First-principles data

substitutional fluorine impurity (F_O) in an amorphous oxide of In and Zn in the atomic ratio 1:3, in charge state +1, fluoride-like F coordinated by Zn at 2.09 and 2.23 Å and In at 2.27 Å; DFT (r2SCAN) (remark: a learned potential made the glass); maximum harmonic wavenumber ν̃_max of the defect atoms, host held fixed: 312 1/cm; net atomic charge of that F from Bader analysis: -0.81 e
one added water molecule (whole or as two hydroxyls) in amorphous Ga-Zn oxide (Ga:Zn = 1:2), charge 0, as two hydroxyls, with O bonded to Ga at 1.92 Å, Zn at 2.00 Å, Zn at 2.19 Å, and O bonded to Ga at 1.86 Å, Zn at 1.95 Å; DFT (r2SCAN) (remark: a learned potential made the glass); maximum harmonic wavenumber ν̃_max of the defect atoms, host held fixed: 3387 1/cm; mean QTAIM charge of those O atoms: -1.30 e
oxygen interstitial defect in amorphous In-Ga-Zn oxide of metal composition In:Ga:Zn = 2:3:1, charge -2, as an oxide ion, with O bonded to Ga at 1.91 Å, In at 2.08 Å, In at 2.23 Å, In at 2.45 Å; DFT (r2SCAN) (remark: a learned potential made the glass); maximum harmonic wavenumber ν̃_max of the defect atoms, host held fixed: 548 1/cm; net atomic charge of that O from Bader analysis: -1.27 e
Cl on O's site in amorphous Ga2O3, charge +1, as a chloride ion, with Cl bonded to Ga at 2.33 Å, Ga at 2.41 Å, Ga at 2.51 Å; DFT (r2SCAN) (remark: a learned potential made the glass); maximum harmonic wavenumber ν̃_max of the defect atoms, host held fixed: 326 1/cm; net atomic charge of that Cl from Bader analysis: -0.64 e